Computed values

[r2SCAN+rVV10//rev-vdW-DF2] reaction Al(iPr-amd)I2* → AlI2* + iPr-amd* on Al/Cu-terminated θ-CuAl2(101), iPr-amd: N,N'-diisopropylacetamidinate (remark: this method puts whole depositions too far uphill): reaction energy (each species adsorbed separately) = 0.19 eV
[rev-vdW-DF2] reaction Rh(hfac)(CO)2* + O* → Rh(CF3C(O)CC(CF3)O)(CO)2* + OH* on Rh(100), hfac: hexafluoroacetylacetonate (remark: this method puts whole depositions too far uphill): reaction energy (each species adsorbed separately) = 0.28 eV
[RPBE//rev-vdW-DF2] decomposition of adsorbed CH3OH to adsorbed CH3 and adsorbed OH on Mo(110) with 5.3 preadsorbed Cl atoms per nm², 1.12 nm² cell (remark: not checked against measurements; the layer rearranges into a higher form than its reference, and a lower one may exist): reaction energy (each species adsorbed separately) = -0.86 eV